DFT results

r²SCAN predicts that Sr2Zn7F18 [P-1] has an electron density of states mass of 0.49 m_e, an effective density of conduction states at 300 K of 8.7e+18 per cm³, a distance to the next conduction band of 2.79 eV, a hole mass of 9.4 m_e, a hole density of states mass of 17 m_e and an effective density of valence states at 300 K of 1.8e+21 per cm³. r²SCAN+rVV10 gives Li3BiBr6 [C2] an electron density of states mass of 1.7 m_e, an effective density of conduction states at 300 K of 5.4e+19 per cm³, a distance to the next conduction band of 0.27 eV, a hole mass of 1.5 m_e, a hole density of states mass of 3.4 m_e and an effective density of valence states at 300 K of 1.6e+20 per cm³. r²SCAN+rVV10 predicts that C26H38N4NiO4 [P-1] has an electron density of states mass of 6.4 m_e, an effective density of conduction states at 300 K of 4e+20 per cm³, a distance to the next conduction band of its spin of 0.00 eV, a distance to the conduction bottom of the other spin of 0.02 eV, a hole mass of 11 m_e and a hole density of states mass of 4.6 m_e. r²SCAN predicts that LaY2PuO8 [Cmmm] has an electron density of states mass of 14 m_e, an effective density of conduction states at 300 K of 1.4e+21 per cm³, a distance to the next conduction band of its spin of 0.00 eV, a hole mass of 1.0 m_e, a hole density of states mass of 4.3 m_e and an effective density of valence states at 300 K of 2.3e+20 per cm³. r²SCAN predicts that Ti2O(AsO4)2·H2O [C2] has an electron density of states mass of 11 m_e, an effective density of conduction states at 300 K of 9.6e+20 per cm³, a distance to the next conduction band of 0.01 eV, a hole mass of 4.2 m_e, a hole density of states mass of 8.8 m_e and an effective density of valence states at 300 K of 6.6e+20 per cm³. r²SCAN+U+rVV10 predicts that RbNiInBr6 [P312] has an electron density of states mass of 12 m_e, an effective density of conduction states at 300 K of 1e+21 per cm³, a distance to the next conduction band of its spin of 0.00 eV, a distance to the conduction bottom of the other spin of 0.31 eV, a hole mass of 3.7 m_e and a hole density of states mass of 7.8 m_e. r²SCAN+rVV10 predicts that Fr2PbCl4 [I4/mmm] has an electron density of states mass of 0.89 m_e, an effective density of conduction states at 300 K of 2.1e+19 per cm³, a distance to the next conduction band of 0.00 eV, a hole mass of 0.37 m_e, a hole density of states mass of 1.1 m_e and an effective density of valence states at 300 K of 2.7e+19 per cm³. r²SCAN gives FrLi5(BO3)2 [C2/c] an electron density of states mass of 0.51 m_e, an effective density of conduction states at 300 K of 9.1e+18 per cm³, a distance to the next conduction band of 1.79 eV, a hole mass of 5.0 m_e, a hole density of states mass of 9.6 m_e and an effective density of valence states at 300 K of 7.4e+20 per cm³. r²SCAN+rVV10 gives C8H6BrN3O2 [P-1] an electron density of states mass of 5.4 m_e, an effective density of conduction states at 300 K of 3.1e+20 per cm³, a distance to the next conduction band of 0.24 eV, a hole mass of 3.3 m_e, a hole density of states mass of 3.3 m_e and an effective density of valence states at 300 K of 1.5e+20 per cm³. r²SCAN+U predicts that perovskite NaMnF3 has an electron density of states mass of 0.54 m_e, an effective density of conduction states at 300 K of 9.9e+18 per cm³, a distance to the next conduction band of its spin of 1.67 eV, a hole mass of 14 m_e, a hole density of states mass of 15 m_e and an effective density of valence states at 300 K of 1.4e+21 per cm³. r²SCAN gives Al2O3 [C2/c] an electron density of states mass of 0.40 m_e, an effective density of conduction states at 300 K of 6.4e+18 per cm³, a distance to the next conduction band of 1.26 eV, a hole mass of 9.3 m_e, a hole density of states mass of 6.0 m_e and an effective density of valence states at 300 K of 3.7e+20 per cm³. r²SCAN gives Y2Pd2O5 [P4_2/m] an electron density of states mass of 1.6 m_e, an effective density of conduction states at 300 K of 5.2e+19 per cm³, a distance to the next conduction band of 0.98 eV, a hole mass of 3.3 m_e, a hole density of states mass of 4.9 m_e and an effective density of valence states at 300 K of 2.7e+20 per cm³.